[r2SCAN+rVV10] a-In₂O₃, reaction In-O + H2O → In-OH + H-O of one molecule with one In-O bond, at one 2.07 Å bond picked for a low transition state and for a low product, with the attacked In bonded to 5 O, and the leaving O to 3 In at angles of 90° and 143° to the bond, with the molecule beside it, before it reacts (remark: a learned potential made the glass; other bonds change too): distance from the attacked In to the leaving O = 2.22 Å, distance from the attacked In to the molecule's O = 3.06 Å, distance from the molecule's O to the transferred H = 1.07 Å, distance from the leaving O to the transferred H = 1.34 Å